Q: What does r²SCAN give for TbCo3B2(11-20) surface [P6/mmm, No. 191] (terminated by a half layer of Co over TbCoB2)?
A: The work function is 4.09 eV.

Q: What does r2SCAN with HSE06 band edges give for a nickel-for-gallium substitution in trigonal ordered In$_{0.25}$Ga$_{0.75}$N [P3m1] (1b site (1/3, 2/3, 0.26)) (remark: further charges may be stable)?
A: The emission FWHM at 300 K for hole capture in charge state -1 is 0.35 eV.

Task: estimate the r²SCAN result for a neutral Cu vacancy in SrCuSeF [P4/nmm] (Cu-rich).
Answer: E$_f$ 0.03 eV

Task: estimate the HSE result for monoclinic CdOH [C2/m].
Answer: theoretical energy band gap of an isolated layer 2.01 eV